1. Y<sub>6</sub>MoO<sub>12</sub> (space group #148), molybdenum-site niobium: r2SCAN with HSE06 band edges PL FWHM (300 K, electron capture, initial charge 0) 0.67 eV
2. ordered Hf<sub>0.5</sub>Zr<sub>0.5</sub>O<sub>2</sub> (space group #7), complex formed by hafnium-site silicon and hafnium-site lanthanum, alloy with ordered site occupancy: PBE0 (remark: La_Hf–Si_Hf(-1) can rearrange into a lower defect) E<sub>bind</sub> (positive means attraction) for La<sub>Hf</sub><sup>-</sup> + Si<sub>Hf</sub><sup>0</sup> -> (La<sub>Hf</sub>-Si<sub>Hf</sub>)<sup>-</sup> 0.60 eV
3. cinnabar-type mercury selenide, mercury-on-selenium antisite: HSE (remark: further charges may be stable) (0/2+) thermodynamic transition level above the valence band edge 1.05 eV, (0/2+) thermodynamic transition level below the conduction band edge 0.38 eV
4. Cd2Si2AsP3 (space group C2), Cd vacancy: r2SCAN with HSE06 band edges (2-/-) thermodynamic transition level above the valence band edge 0.36 eV, (2-/-) thermodynamic transition level below the conduction band edge 1.54 eV
5. barium triselenide (space group #113), selenium-site phosphorus, 2c position, (x, y, z) = (0, 0.5, 0.17), growth chemical potentials minimizing the defect's E<sub>form</sub>: r2SCAN+rVV10 with HSE06 band edges formation energy in the +1 charge state with the Fermi level at the valence band maximum 1.16 eV, formation energy in the 0 charge state with the Fermi level at the valence band maximum 1.39 eV, formation energy in the -1 charge state with the Fermi level at the valence band maximum 2.30 eV
6. Heusler Co2MnGa (space group Fm-3m), (110) surface, ending in Co2MnGa over Co2MnGa: r²SCAN surface energy γ 2.1 J m⁻²
7. ZrIr<sub>2</sub> (space group #227), (110)-oriented surface, terminated by half a plane of Ir over ZrIr: r²SCAN work function Φ 4.5 eV
8. zinc-blende InP (space group F-43m), S on P's site next to Se on P's site: r²SCAN E<sub>bind</sub> (positive means attraction) for S<sub>P</sub><sup>+</sup> + Se<sub>P</sub><sup>+</sup> -> (S<sub>P</sub>-Se<sub>P</sub>)<sup>2+</sup> -0.28 eV